Computed values

## cleavage of the Ta–O bond by H3PO4 in water for the TaO(OH)2-OTaO(OH)2 cluster model of Ta2O5, 3 further explicit waters, etchant at 1 mol/L, a path on which the metal first binds the new group
LC-ωPBE-D3(BJ)/SMD//B3LYP-D4 results
remark: this method missed its lab check; the change with temperature is unreliable; the metal has fewer neighbors than in many solids, so may react far more easily than its film; the metal may hold too few waters; ωB97M-V's barriers on metals are below measured ones; forms with a further bridge, which can be much lower, were left out
log10 of the Eyring rate per bond in s⁻¹ (80 °C, 1 mol/L of etchant): 3.9
log10 of the Eyring rate per bond in s⁻¹ (160 °C, 1 mol/L of etchant): 5.4

## Si–N bond-breaking reaction between HF2⁻ and a cluster mimicking silicon nitride (SiF3-NHSiH3) under aqueous conditions, no further explicit waters, etchant at 1 mol/L, associative path
LC-ωPBE-D3(BJ)/SMD//B3LYP-D4 results
remark: this method missed its lab check; the change with temperature is unreliable; with so few waters the separated reactants lie too high, so the etchant seems too reactive; ωB97M-V's Si-N barriers are far below those from measured etch rates
log10 of the Eyring rate per bond in s⁻¹ (80 °C, 1 mol/L of etchant): 7.4

## aqueous B(OH)2-OSi(OH)3 + H2O reaction with HF assistance (B-O cleavage, borosilicate glass cluster model), 3 further explicit waters, etchant at 1 mol/L, associative path
ωB97M-V/C-PCM//B3LYP-D4 results
remark: this method missed its lab check; the change with temperature is unreliable
log10 of the Eyring rate per bond in s⁻¹ (80 °C, 1 mol/L of etchant): 1.5

## acid-promoted hydrolysis of the Sn–N linkage in Sn(OH)3-NHSn(OH)3, a molecular model of surface-oxidised tin nitride, by H3O⁺ in the aqueous phase, 3 further explicit waters, etchant at 1 mol/L, hydrolysis
r2SCAN-D4/SMD//B3LYP-D4 results
remark: this method missed its lab check; the change with temperature is unreliable; rough, as its top isn't a saddle; the metal has fewer neighbors than in many solids, so may react far more easily than its film; the metal may hold too few waters; ωB97M-V's barriers on metals are below measured ones; forms with a further bridge, which can be much lower, were left out
log10 of the Eyring rate per bond in s⁻¹ (80 °C, 1 mol/L of etchant): 4.8
log10 of the Eyring rate per bond in s⁻¹ (160 °C, 1 mol/L of etchant): 6.4